First-principles data

Ca₂GaGe₃Pd₄ (P4̄m2, tetragonal) by r²SCAN → absorption cross section per unit volume of a small sphere in water from 400 to 700 nm 37 μm²/μm³, absorption cross section per unit volume of a small sphere in water from 700 to 1350 nm 4.4 μm²/μm³
pyrite-type PtBi2 (Pa-3) by r2SCAN+rVV10 → absorption cross section per unit volume of a small sphere in water from 400 to 700 nm 10 μm²/μm³, absorption cross section per unit volume of a small sphere in water from 700 to 1350 nm 3.0 μm²/μm³
As₃Ba₂Mo₃ (P6̄m2, hexagonal) by r²SCAN → absorption cross section per unit volume of a small sphere in water from 400 to 700 nm 8.4 μm²/μm³, absorption cross section per unit volume of a small sphere in water from 700 to 1350 nm 2.4 μm²/μm³
Ga₃MgPd₄ (R3̄m, rhombohedral) by r²SCAN → absorption cross section per unit volume of a small sphere in water from 400 to 700 nm 33 μm²/μm³, absorption cross section per unit volume of a small sphere in water from 700 to 1350 nm 1.8 μm²/μm³